Calculated properties

| formula | symmetry | functional | result |
|---|---|---|---|
| MnCa2N3 | C2/c | r²SCAN | one-dimensional r.m.s. amplitude of vibration of calcium atoms at 298 K 0.089 Å; one-dimensional r.m.s. amplitude of vibration of manganese atoms at 298 K 0.065 Å; one-dimensional r.m.s. amplitude of vibration of nitrogen atoms at 298 K 0.097 Å |
| Mg14NiMnO16 | P4/mmm | r2SCAN+U | one-dimensional r.m.s. amplitude of vibration of magnesium atoms at 298 K 0.064 Å; one-dimensional r.m.s. amplitude of vibration of nickel atoms at 298 K 0.059 Å; one-dimensional r.m.s. amplitude of vibration of manganese atoms at 298 K 0.062 Å; one-dimensional r.m.s. amplitude of vibration of oxygen atoms at 298 K 0.064 Å |
| Cd2K2O3 | P21/c | r²SCAN | one-dimensional r.m.s. amplitude of vibration of potassium atoms at 298 K 0.157 Å; one-dimensional r.m.s. amplitude of vibration of cadmium atoms at 298 K 0.114 Å; one-dimensional r.m.s. amplitude of vibration of oxygen atoms at 298 K 0.136 Å |
| CdHoCsTe3 | Cmcm | r2SCAN+rVV10 | one-dimensional r.m.s. amplitude of vibration of cesium atoms at 298 K 0.160 Å; one-dimensional r.m.s. amplitude of vibration of holmium atoms at 298 K 0.115 Å; one-dimensional r.m.s. amplitude of vibration of cadmium atoms at 298 K 0.133 Å; one-dimensional r.m.s. amplitude of vibration of tellurium atoms at 298 K 0.118 Å |
| ThNiSn | F-43m | r²SCAN | one-dimensional r.m.s. amplitude of vibration of thorium atoms at 298 K 0.070 Å; one-dimensional r.m.s. amplitude of vibration of nickel atoms at 298 K 0.095 Å; one-dimensional r.m.s. amplitude of vibration of tin atoms at 298 K 0.076 Å |
| alpha-FeSO4 | - | r2SCAN+U | one-dimensional r.m.s. amplitude of vibration of iron atoms at 298 K 0.085 Å; one-dimensional r.m.s. amplitude of vibration of sulfur atoms at 298 K 0.073 Å; one-dimensional r.m.s. amplitude of vibration of oxygen atoms at 298 K 0.096 Å |
| inverse spinel SnMg2O4 | Imma | r²SCAN | one-dimensional r.m.s. amplitude of vibration of magnesium atoms at 298 K 0.071 Å; one-dimensional r.m.s. amplitude of vibration of tin atoms at 298 K 0.058 Å; one-dimensional r.m.s. amplitude of vibration of oxygen atoms at 298 K 0.070 Å |
| WHg2O4 | C2/c | r2SCAN+rVV10 | one-dimensional r.m.s. amplitude of vibration of mercury atoms at 298 K 0.123 Å; one-dimensional r.m.s. amplitude of vibration of tungsten atoms at 298 K 0.088 Å; one-dimensional r.m.s. amplitude of vibration of oxygen atoms at 298 K 0.113 Å |
| CuRbC2 | P42/mmc | r²SCAN | one-dimensional r.m.s. amplitude of vibration of rubidium atoms at 298 K 0.195 Å; one-dimensional r.m.s. amplitude of vibration of copper atoms at 298 K 0.182 Å; one-dimensional r.m.s. amplitude of vibration of carbon atoms at 298 K 0.174 Å |
| HfNF | P21/c | r²SCAN | one-dimensional r.m.s. amplitude of vibration of hafnium atoms at 298 K 0.059 Å; one-dimensional r.m.s. amplitude of vibration of nitrogen atoms at 298 K 0.069 Å; one-dimensional r.m.s. amplitude of vibration of fluorine atoms at 298 K 0.103 Å |
| Y3AgGeS7 | P63 | r²SCAN | one-dimensional r.m.s. amplitude of vibration of silver atoms at 298 K 0.114 Å; one-dimensional r.m.s. amplitude of vibration of yttrium atoms at 298 K 0.094 Å; one-dimensional r.m.s. amplitude of vibration of germanium atoms at 298 K 0.083 Å; one-dimensional r.m.s. amplitude of vibration of sulfur atoms at 298 K 0.092 Å |
| Rb2CsSiF7 | P4/mbm | r²SCAN | one-dimensional r.m.s. amplitude of vibration of cesium atoms at 298 K 0.146 Å; one-dimensional r.m.s. amplitude of vibration of rubidium atoms at 298 K 0.134 Å; one-dimensional r.m.s. amplitude of vibration of silicon atoms at 298 K 0.107 Å; one-dimensional r.m.s. amplitude of vibration of fluorine atoms at 298 K 0.152 Å |
| Bi2Ni2HfMg | I-42d | r²SCAN | one-dimensional r.m.s. amplitude of vibration of magnesium atoms at 298 K 0.098 Å; one-dimensional r.m.s. amplitude of vibration of hafnium atoms at 298 K 0.068 Å; one-dimensional r.m.s. amplitude of vibration of nickel atoms at 298 K 0.077 Å; one-dimensional r.m.s. amplitude of vibration of bismuth atoms at 298 K 0.072 Å |
| ordered Sr0.5Ca0.5TiN2 | P4mm | r²SCAN | one-dimensional r.m.s. amplitude of vibration of strontium atoms at 298 K 0.079 Å; one-dimensional r.m.s. amplitude of vibration of calcium atoms at 298 K 0.102 Å; one-dimensional r.m.s. amplitude of vibration of titanium atoms at 298 K 0.061 Å; one-dimensional r.m.s. amplitude of vibration of nitrogen atoms at 298 K 0.089 Å |
| Sc2MgS4 thiospinel | - | r²SCAN | one-dimensional r.m.s. amplitude of vibration of magnesium atoms at 298 K 0.099 Å; one-dimensional r.m.s. amplitude of vibration of scandium atoms at 298 K 0.094 Å; one-dimensional r.m.s. amplitude of vibration of sulfur atoms at 298 K 0.092 Å |
| Ni2FeAsO6 | R3 | r2SCAN+U | one-dimensional r.m.s. amplitude of vibration of nickel atoms at 298 K 0.061 Å; one-dimensional r.m.s. amplitude of vibration of iron atoms at 298 K 0.063 Å; one-dimensional r.m.s. amplitude of vibration of arsenic atoms at 298 K 0.052 Å; one-dimensional r.m.s. amplitude of vibration of oxygen atoms at 298 K 0.067 Å |